First-principles data

Al2CS in P-4m2, (101) surface
functional: r2SCAN meta-GGA
remark: may be polar
surface energy: 1.44 J/m2

Pd5B (palladium boride) in P21/c, (010) slab
functional: the study of adsorption in the RPA (on RPBE's orbitals and structures)
energy of CO on one atom less that at its best other site, in the RPA: 0.20 eV

AgAsK4Se in R3m
functional: r2SCAN+rVV10
density: 2.80 g/cm³
energy above competing phases: 107 meV/atom
cohesive energy: 2.53 eV/atom

In2AlP3 (indium aluminum phosphide) in Imm2
functional: DD-RSH-CAM with spin-orbit coupling
theoretical excess of the least direct gap over the band gap by DD-RSH-CAM: 0.00 eV